First-principles data

A surface O atom (bonded to H and Zn, and to W of the adsorbate; 0.8 Å above the adsorbate-free surface's top heavy atom) beside the adsorbed product of the step O-H* + WF6 → O-WF5* + HF on hydroxylated wurtzite ZnO(0001) (5.6 bridging OH/nm²) (coverage 0.92 per nm²) was studied in r²SCAN ΔSCF on r²SCAN+rVV10 geometries (remark: its lab check passed, but had no case like this; the slab has an unscreened polarization field; the product may have lower forms; less sure, as electrons probably drifted into a level that the hole pulls down), where its final-state (screening) part of the O 1s shift (relative to the substrate's own line) equals 1.23 eV.